First-principles data

Rb8PdI6 (Pm-3m), (111)-oriented surface; r2SCAN+rVV10; γ_surf 0.22 J m-2
Sn(NO3)4 (P2_1/c), v_{O}^0 defect, O-rich conditions; r2SCAN+rVV10; E_form 0.90 eV
double perovskite Ba2MgWO6 (Fm-3m); r²SCAN; calculated direct gap E_g^dir 3.37 eV
Cs2AgScI6 (I4/m); r²SCAN; net magnetic moment μ 0.00 Bohr magnetons per atom